Computed values

Calculations on ordered Sr0.5Ca2.5GeO in I4/mmm with MACE-MPA-0 (machine-learned potential) (remark: doubtful: the cell and its end members may not have kept one structure) yield a mixing energy relative to Ca3GeO and Sr3GeO in the Pm-3m structure of 7.704 meV per atom.